Formula  Symmetry  System  Theory  Remark  Result  expt.
Au3PSe4  I-42m  -  PET-OMAD-S (machine-learned potential)  without LO-TO splitting  highest-frequency Γ mode without LO–TO splitting 333 1/cm  -
RbMnAs  P4/nmm  -  BEEF-vdW  -  net magnetization 0.00 μB/atom  -
C2H6Cu  P21/c  -  r2SCAN+D3(BJ)  -  average volume per atom 7.4 Å³/atom  -
Hf4ZrN4  I4/m  -  PET-MAD-S 1.6 (machine-learned potential)  without LO-TO splitting  highest-frequency Γ mode without LO–TO splitting 532 1/cm  -
BaCaSeTe  R3m  -  HSE06 hybrid DFT  -  average volume per atom 34.3 Å³/atom  -
IrIn2  Fm-3m  -  BLYP  without LO-TO splitting  highest-frequency Γ mode without LO–TO splitting 129 1/cm  -
Tl2NiCl5  I4mm  -  mBJ  -  me* 2.48 m_0  -
In3Ga3P2As4  P3m1  -  BLYP  -  average volume per atom 27.6 Å³/atom  -
NiAlCl6  C2/m  +4.5% biaxial strain in the (100) plane  r2SCAN+rVV10  -  largest local magnetic moment (spin contribution) 0.904 μ_B; elastic strain energy 23.18 meV atom⁻¹; mean biaxial stress (tension positive) 3.821 GPa  -
ordered Ge1.5Si1.5C2  Imm2  -  PET-OMat-S (machine-learned potential)  -  elastic Debye temperature θD 637.6 K  -
chalcopyrite copper gallium telluride  I-42d  -  DFT (PBEsol)  -  theoretical Eg^dir 0.342 eV  band gap = 1.24 eV (chalcopyrite)
WNiP  P-62m  -  DFT (PBEsol)  -  density of electronic states g(E) within roughly 0.2 eV on either side of the Fermi level 0.689 states/eV per atom  -
Ge4P5N3  R3  -  DFT (PBEsol)  -  ΔHf 0.16 eV/atom  -
Ta3Co4Al  P4/mmm  -  MS0  -  average volume per atom 13.1 Å³/atom  -
C6H2Ga2Cl2O4  P-1  -  HSE06+D3  -  average volume per atom 13.2 Å³/atom  -
RhCu4Al5  C2/m  +3% biaxial strain in the (010) plane  MS0  -  density of electronic states g(E) within roughly 0.2 eV on either side of the Fermi level 0.285 states/eV per atom  -